We ran HISS on amorphous In-Ga-O (In:Ga = 1:5) containing one interstitial O2 molecule (remark: a learned potential made the glass; not checked against measurements; only 4 of 8 sites gave a value; it may sooner change its charge at most sites; a lower hop is often missed; one hop doesn't show how mobile it is; the sites that gave a value needn't be typical) and found that its SD of the minimum one-step O2 hopping barrier across sites bordering voids (charge state 0) is 0.79 eV.
When (N2)_i in amorphous In–Ga–Zn–O (In:Ga:Zn = 1:3:2) is calculated with HISS (remark: a learned potential made the glass; not checked against measurements; a lower hop is often missed; one hop doesn't show how mobile it is), the SD of the minimum one-step N2 hopping barrier across sites bordering voids (charge state 0) is 0.94 eV.
We ran r2SCAN on (N2)_i in amorphous In–Ga–Zn–O (In:Ga:Zn = 2:1:2) (remark: a learned potential made the glass; not checked against measurements; a lower hop is often missed; one hop doesn't show how mobile it is) and found that its SD of the minimum one-step N2 hopping barrier across sites bordering voids (charge state 0) is 0.59 eV.
When (O2)_i in amorphous In–Ga–Zn–O (In:Ga:Zn = 3:2:1) is calculated with HSE06 (remark: a learned potential made the glass; not checked against measurements; it may sooner change its charge at most sites; a lower hop is often missed; one hop doesn't show how mobile it is; the sites that gave a value needn't be typical), the SD of the minimum one-step O2 hopping barrier across sites bordering voids (charge state 0) is 0.30 eV.